First-principles data

N on O's site near the interface of Al2O3 on Al0.25Ga0.75N(0001), 2.9 Å into the amorphous Al2O3 from interface 2, the N face, (000-1), of Al0.25Ga0.75N against Al2O3, at a site bonded to 3 Al; HSE06 (remark: one site in one model; this method missed its lab check); 17O isotropic hyperfine interaction at the main spin-bearing atom, charge state +3: -39.9 MHz
α-gallium sesquioxide in R3̄c, point defect Ptᵢ; r²SCAN; nearest-neighbor Pt-O distance (charge state +3): 2.03 angstrom; nearest-neighbor Pt-O distance (charge state +2): 2.01 angstrom; nearest-neighbor Pt-O distance (charge state 0): 1.96 angstrom
GaAs(110) (clean surface), F atom (bonded to W; one of 6 alike) of intact adsorbed WF6, surface concentration Γ = 0.74 nm⁻²; r2SCAN on r2SCAN+rVV10 geometries (remark: less sure, as electrons probably drifted into a level that the hole pulls down); final-state Bader charge of F, including the core-hole charge: -0.02 e; screening electrons gained by the adsorbate with the core hole (Bader count, which overstates charge transfer): 0.29
bare InP(110), F atom (in F5W; bonded to W; F-W 1.90 Å; one of 4 alike) of the adsorbed product of the step WF6 → WF5* + F*, coverage 0.68 per nm²; r2SCAN ΔSCF on r2SCAN+rVV10 geometries (remark: not checked against measurements; the product may have lower forms); initial-state term of ΔE_B(F 1s) relative to F attached to W in WF₆ gas: -0.70 eV